Calculations on Ti2Au6Zn (C2/m) with r²SCAN yield an interband imaginary permittivity ε″ at 3 eV of 13 and an interband imaginary permittivity ε″ at 5 eV of 11.
With HSE06, we obtain for CaTe₂ (I4/mcm) a computed Eg (direct) of 1.89 eV, a bandgap calculated with spin–orbit coupling (SOC) of 0.59 eV and a computed smallest same-k valence-to-conduction gap with SOC of 1.76 eV.
With r²SCAN+U+rVV10, we obtain for K2MoOCl5 (I4mm) a valence-band separation Ev1 − Ev2 within the VBM spin channel of 0.00 eV.
Calculations on Rh₄MgLa₂P₃ (P4̄m2) with r²SCAN yield a La 5d orbital occupancy per atom of 2.2, an EF-referenced center of mass of the occupied La 5d partial DOS of -3.05 eV, a La 4f orbital occupancy per atom of 0.2, an EF-referenced center of mass of the occupied La 4f partial DOS of -2.18 eV, a Rh 4d orbital occupancy per atom of 8.4 and an EF-referenced center of mass of the occupied Rh 4d partial DOS of -3.08 eV.